Q: What does BEEF-vdW give for a Cd₂P₃I(010) slab in C2/c, no. 15 (film 9.3 angstroms in thickness)?
A: The electron affinity is 4.5 eV.

Task: estimate the WC result for intermetallic Ta₄Co₅ in I4/mmm, no. 139.
Answer: electronic density of states near the Fermi level (within about 0.2 eV) 0.982 states/eV per atom

Q: What does PBEsol give for ordered RbAgCd₀.₅Hg₀.₅Se₂ in C222, no. 21?
A: The longitudinal sound velocity vl (polycrystalline) is 2.618 km s⁻¹, the speed of sound (shear waves, polycrystal) is 1.345 km s⁻¹ and the ΘD (elastic) is 150.5 K.

Q: What does SOGGA11 give for a neutral Ga-on-Ag antisite in LaAu4AgGa2 in R-3m (32-atom cell, from the pure elements) (remark: doubtful: it includes the strain energy of another functional's geometry)?
A: The E_form is -0.4 eV.

Task: estimate the r2SCAN result for an Y₆Bi₃TeSe₂(010) slab in C2/m, no. 12 (film 6.4 angstroms in thickness).
Answer: surface formation energy 1.0 J/m2

Q: What does rVV10 give for a sheet of CdI2 in P-3m1 (1 layer)?
A: The orientationally averaged effective hole mass (harmonic average) is 2.415 m_e.

Q: What does MS-B86bl give for the (001) facet of yttrium indium selenide Y₅InSe₄ in I4/m, no. 87 (film 8.7 angstroms in thickness)?
A: The electronic density of states near the Fermi level (within about 0.2 eV) is 0.375 states/eV per atom.

Task: estimate the r2SCAN+D3(BJ) result for the titanium fluoride TiF in R3̄m, no. 166.
Answer: volume 13 Å^3/atom

Task: estimate the HSE12s result for neutral In_Ag in intermetallic La₂AgIn₃ in P3m1, no. 156 (cell size N_atoms = 36).
Answer: electronic density of states near the Fermi level (within about 0.4 eV) 0.377 states/eV per atom

Q: What does HSE06 give for the (11-20) surface of BaSbAsO6 in P312 (10.3 Å film)?
A: The electron affinity is 3.6 eV.

Q: What does HSE06 give for P_Ge in ordered Ge₀.₁₂₅Si₀.₈₇₅ in P2/c, no. 13 (substitution level 1/4) (remark: doubtful: it includes the strain energy of another functional's geometry)?
A: The substitution energy is 0.4 eV.

Q: What does r2SCAN give for Ba₂SiS₄ in P2₁/m, no. 11 (remark: doubtful)?
A: The orientationally averaged effective hole mass (harmonic average) is 0.788 m_e.

Q: What does LDA give for the (100) surface of Sn3Ge2Si in I-4m2 (8.6 Å film, hydrogen-capped)?
A: The electron affinity is 3.6 eV.

Task: estimate the HSE06+D3(BJ) result for W_Mo (site 1 of 2) in TaMo₃Se₆Te₂ in P6̄m2, no. 187 (substitution level 1/12) (remark: doubtful: the cells may differ in a second way, such as a distortion that only some of them made, so their differences needn't come from the stated change).
Answer: electronic density of states near the Fermi level (within about 0.4 eV) 0.182 states/eV per atom

Task: estimate the PBEsol result for Hg₂Tl₄TeO in P2/m, no. 10.
Answer: a 7.576 Å, unit-cell edge length b 4.104 Å, unit-cell parameter c 7.711 Å, density ρ 9.903 g/cm^3, mean NN distance 2.806 Å and average nearest-neighbor distance around Te (CN = 6) 3.141 Å

Task: estimate the r2SCAN result for Al_Ir (13-fold site) in iridium silicide Ir₃Si in I4/mcm, no. 140 (substitution level 1/24).
Answer: a 5.255 Å, unit-cell parameter c 7.986 Å, average distance from the dopant site to its 13 nearest neighbors 2.722 Å and lattice volume change on a per-atom basis -0.057 %